DFT results

## α-cristobalite SiO2(101) slab with 4.9 single Si–OH groups per square nanometer of surface, reaction O-SnBr3* + NH3 → O-SnBr2(NH2)* + HBr (co-reactant's ligand exchange; following O-H* + SnBr4 → O-SnBr3* + HBr; the grafted Sn is bonded to one O of the surface), 1.63 nm² surface cell
HSE06-D3(BJ)//r2SCAN+rVV10 results
calculated gap of the thin slab with its surface states (before the step): 4.89 eV
highest occupied level of the slab (before the step, relative to vacuum): -8.59 eV
lowest unoccupied level of the slab (before the step, relative to vacuum): -3.70 eV
calculated gap of the thin slab with its surface states (at the transition state): 4.12 eV
calculated gap of the thin slab with its surface states (after the step, with any gaseous product gone): 5.23 eV
highest occupied level of the slab (after the step, with any gaseous product gone, relative to vacuum): -8.32 eV

## (111)-oriented germanium in which every top surface atom carries one H atom, etch step (*Ge)GeF3 + HF(g) + HF(g) → *GeH + GeF4(g) + HF(g) (HF breaking the last Ge-Ge back bond, with a second HF as the proton's relay; once the site has reacted with 2 HF), 1.25 nm² supercell
HSE06-D3(BJ)//r2SCAN+rVV10 results
remark: its k-points omit Γ, so the gap may be too wide; may include the relief of strain in an etched pit; other bonds change too; the product probably lies well above its usual form
calculated gap of the thin slab with its surface states (after the step, with any gaseous product gone): 1.79 eV
highest occupied level of the slab (after the step, with any gaseous product gone, relative to vacuum): -4.82 eV
lowest unoccupied level of the slab (after the step, with any gaseous product gone, relative to vacuum): -3.03 eV

## (110)-oriented silicon in which every top surface atom carries one F atom, etch step (*Si)(*SiF)SiF2 + H(g) → (*SiF)SiHF2 + *Si• (H• breaking the Si-Si back bond; once the site has reacted with 1 F2), 1.25 nm² supercell
HSE06-D3(BJ)//r2SCAN+rVV10 results
remark: its k-points omit Γ, so the gap may be too wide
calculated gap of the thin slab with its surface states (before the step): 2.45 eV
highest occupied level of the slab (before the step, relative to vacuum): -7.45 eV
lowest unoccupied level of the slab (before the step, relative to vacuum): -4.99 eV
calculated gap of the thin slab with its surface states (after the step, with any gaseous product gone): 1.55 eV
highest occupied level of the slab (after the step, with any gaseous product gone, relative to vacuum): -6.89 eV
lowest unoccupied level of the slab (after the step, with any gaseous product gone, relative to vacuum): -5.34 eV

## H-covered Si(001)-2×1, reaction GeH3(g) + H* → GeH4(g) (abstraction by a radical) at a surface Ge atom next to Si, 2.36 nm² cell
HSE06-D3(BJ)//r2SCAN+rVV10 results
remark: its k-points omit Γ, so the gap may be too wide
calculated gap of the thin slab with its surface states (before the step): 2.41 eV
highest occupied level of the slab (before the step, relative to vacuum): -5.62 eV
lowest unoccupied level of the slab (before the step, relative to vacuum): -3.20 eV
calculated gap of the thin slab with its surface states (at the transition state): 2.07 eV
calculated gap of the thin slab with its surface states (after the step, with any gaseous product gone): 1.39 eV
highest occupied level of the slab (after the step, with any gaseous product gone, relative to vacuum): -5.28 eV

## hydroxylated ZrO2(-111) (monoclinic) bearing 2.3 terminal OH/nm², 2.3 bridging OH/nm² and 2.3 H2O/nm², etch step HBr(g) → Br (on 1 Zr) + H (on 1 O) (HBr splitting its H-Br bond, starting over Zr and O), 1.33 nm² supercell
HSE06-D3(BJ)//r2SCAN+rVV10 results
calculated gap of the thin slab with its surface states (before the step): 5.58 eV
highest occupied level of the slab (before the step, relative to vacuum): -7.37 eV
lowest unoccupied level of the slab (before the step, relative to vacuum): -1.79 eV
calculated gap of the thin slab with its surface states (at the transition state): 5.57 eV
calculated gap of the thin slab with its surface states (with the products adsorbed): 5.04 eV